When the reaction O-H* + TiI4 → O-TiI3* + HI (first ligand exchange) on α-cristobalite SiO2(101) with a single-silanol density of 4.9 nm⁻² (cell area 1.63 nm²) is calculated with HSE06-D3(BJ)//r²SCAN+rVV10 with a ωB97M-V cluster correction (remark: not checked against measurements), the binding energy of the reactant to the surface (negative if bound) is -0.98 eV, the E(separated products) − E(separated reactants) is -0.69 eV, the energy change on going from infinitely separated reactants to surface-bound products, before any desorb is -1.14 eV and the E_des of the gas-phase product is 0.44 eV.
We ran RPBE//r²SCAN+rVV10 on the reaction Si3H8(g) → SiH(SiH3)2* + H* (dissociative adsorption) at neighbouring atoms of two dimers in one row (bare Ge and bare Ge) on adsorbate-free Si(001)-(2×1) (2.36 nm² supercell) (remark: not checked against measurements) and found that its E_ads of the unreacted molecule (negative = bound) is 0.22 eV.